Computed values

Calculations on VReS4 in P-3m1 (+0.5% biaxial strain in the (0001) plane) with DFT (LDA) yield a density of states within about 0.4 eV of the Fermi level of 0.773 states/eV per atom and a largest spin moment on one atom of 0.001 μB.

Calculations on Ge2Si5C5 in #8 (at 1.5 GPa) with GFN1-xTB (tight binding) yield a density of states within about 0.4 eV of the Fermi level of 0.152 states/eV per atom.

With RPBE, we obtain for Ni6FeMn in #65 (+3% biaxial strain in the (001) plane) a density of states within about 0.4 eV of the Fermi level of 0.777 states/eV per atom, a spin polarisation near the Fermi level of -31.48 % and a largest spin moment on one atom of 3.417 μB.

Calculations on Ag9InGeBi in #156 with DFT (PBE) yield a density of states within about 0.4 eV of the Fermi level of 0.329 states/eV per atom.

With PBE+D2, we obtain for VSi in #62 a density of states within about 0.4 eV of the Fermi level of 0.905 states/eV per atom.

Calculations on Mo3ReS8 in P-6m2 with r2SCAN+rVV10 yield a density of states within about 0.4 eV of the Fermi level of 0.240 states/eV per atom.

With DFT (PBEsol), we obtain for GaVC2 in P3m1 (remark: doubtful: the average over energy may be far from the value at the Fermi level itself, and can even change the other way) a density of states within about 0.4 eV of the Fermi level of 0.358 states/eV per atom.

With revTPSS, we obtain for TiTaWCo9 in P3m1 (+2.4% uniaxial strain along [0001]) a density of states within about 0.4 eV of the Fermi level of 0.954 states/eV per atom.

Calculations on W2V2Se3Te5 in P3m1 (on the lattice of W2Mo2Se3Te5) with rev-vdW-DF2 yield a density of states within about 0.4 eV of the Fermi level of 0.402 states/eV per atom, a spin polarisation near the Fermi level of -21.75 % and a largest spin moment on one atom of 0.805 μB.

With DFT (PBEsol), we obtain for Ni3LaB4O12 in #155 a density of states within about 0.4 eV of the Fermi level of 0.294 states/eV per atom, a spin polarisation near the Fermi level of 80.48 % and a largest spin moment on one atom of 0.818 μB.

Calculations on Hf4CN in P2/c with DFT (LDA) yield a density of states within about 0.4 eV of the Fermi level of 0.455 states/eV per atom.

Calculations on ZrHf6N7 in #12 (+2.4% biaxial strain in the (001) plane, other dimensions held) with DFT (PBE) yield a density of states within about 0.4 eV of the Fermi level of 0.338 states/eV per atom, an energy relative to the unstrained cell of 24.93 meV/atom and a mean in-plane stress, positive in tension of 13.50 GPa.

With DFT (PBE), we obtain for PdGe in #62 (on the lattice of NiGe) a density of states within about 0.4 eV of the Fermi level of 0.219 states/eV per atom.

Calculations on IrTiO4 in #14 (-1% uniaxial strain along [001]) with DFT (PBEsol) yield a density of states within about 0.4 eV of the Fermi level of 0.380 states/eV per atom, an energy relative to the unstrained cell of 0.622 meV/atom and a uniaxial stress, positive in tension of -1.748 GPa.

Calculations on Ni3Pd2 in #12 (no spin) with DFT (PBE) (remark: doubtful) yield a density of states within about 0.4 eV of the Fermi level of 2.029 states/eV per atom.

With DFT (PBE), we obtain for W2Ba3O8 in #166 (remark: doubtful) a density of states within about 0.4 eV of the Fermi level of 0.596 states/eV per atom.

With LAK, we obtain for Sn2Te3S in #8 (+1.5% biaxial strain in the (010) plane) a density of states within about 0.4 eV of the Fermi level of 0.256 states/eV per atom.

Calculations on ReMo3S7Se in #156 with PBE+D3(BJ) yield a density of states within about 0.4 eV of the Fermi level of 0.274 states/eV per atom, a spin polarisation near the Fermi level of 15.63 % and a largest spin moment on one atom of 0.364 μB.

With DFT (r2SCAN), we obtain for pyrite-type PdAs2 a density of states within about 0.4 eV of the Fermi level of 0.219 states/eV per atom, a shear modulus (Hill average) of 63.21 GPa, a Young's modulus (Hill average) of 161.5 GPa, an elastic constant C11 of 250.1 GPa, an elastic constant C12 of 56.33 GPa and an elastic constant C44 of 47.18 GPa.

Calculations on Cr4InAgSe8 in #216 (-2.25% biaxial strain in the (111) plane, other dimensions held) with DFT (PBEsol) yield a density of states within about 0.4 eV of the Fermi level of 0.129 states/eV per atom, a spin polarisation near the Fermi level of 40.58 %, a largest spin moment on one atom of 2.726 μB, an energy relative to the unstrained cell of 12.51 meV/atom and a mean in-plane stress, positive in tension of -4.294 GPa.

With DFT (PBE), we obtain for MoTi2ZrSi8 in #21 (-3.6% uniaxial strain along [001]) a density of states within about 0.4 eV of the Fermi level of 0.362 states/eV per atom, an energy relative to the unstrained cell of 20.43 meV/atom and a uniaxial stress, positive in tension of -12.25 GPa.

Calculations on ZrSi in #63 with DFT (r2SCAN) yield a density of states within about 0.4 eV of the Fermi level of 0.337 states/eV per atom.

With PBE+D3(BJ), we obtain for WMoTe4 in P21/m (+3% uniaxial strain along [100]) a density of states within about 0.4 eV of the Fermi level of 0.369 states/eV per atom, an energy relative to the unstrained cell of 8.954 meV/atom and a uniaxial stress, positive in tension of 3.843 GPa.

With LAK, we obtain for W3NbS7Se in #6 (remark: doubtful) a density of states within about 0.4 eV of the Fermi level of 0.215 states/eV per atom.

With DFT (LDA), we obtain for Ru9Nb2Ta in #123 (-1.6% uniaxial strain along [110]) a density of states within about 0.4 eV of the Fermi level of 1.112 states/eV per atom.

Calculations on Nb3ZrO8 in #6 (on the lattice of ZrTi3O8) with DFT (PBEsol) yield a density of states within about 0.4 eV of the Fermi level of 0.342 states/eV per atom.

Calculations on bilayer iridate Ir2Sr3O7 in #68 (-2% uniaxial strain along [100]) with DFT (PBEsol) (remark: doubtful) yield a density of states within about 0.4 eV of the Fermi level of 0.509 states/eV per atom.

With TPSS, we obtain for GaAl2Cr6MgAs3 in #187 (-0.5% biaxial strain in the (0001) plane) a density of states within about 0.4 eV of the Fermi level of 0.667 states/eV per atom.

Calculations on cubic GeTe (-3% biaxial strain in the (001) plane) with AM05 yield a density of states within about 0.4 eV of the Fermi level of 0.177 states/eV per atom.

Calculations on MoW3B8 in #156 with DFT (PBE) yield a density of states within about 0.4 eV of the Fermi level of 0.284 states/eV per atom.

With DFT (r2SCAN), we obtain for ZrWHfC3 in #164 (at 15 GPa) a density of states within about 0.4 eV of the Fermi level of 0.212 states/eV per atom.

With DFT (PBE), we obtain for Ti4S2Se3Te3 in #156 a density of states within about 0.4 eV of the Fermi level of 0.632 states/eV per atom.